GW (G₀W₀@PBEsol) run on SnGeSe2 in Pmc21, +1.5% biaxial strain in the (001) plane, other dimensions held finished: computed band-gap energy = 0.97 eV
PBE+D3 run on Ba2H3NSe6 in P-62m finished: E_form = -0.60 eV/atom